Simulation summary

We ran DFT (r2SCAN) on IrSi3 on amorphous HfO2 (remark: a learned potential made the glass) and found that its work function of the separated electrode is 4.72 eV and its unrelaxed work of adhesion is 2.01 J/m^2.
When AlHf on top of amorphous ZrO2 is calculated with DFT (r2SCAN) (remark: a learned potential made the glass), the work function of the separated electrode is 3.71 eV and the unrelaxed work of adhesion is 3.22 J/m^2.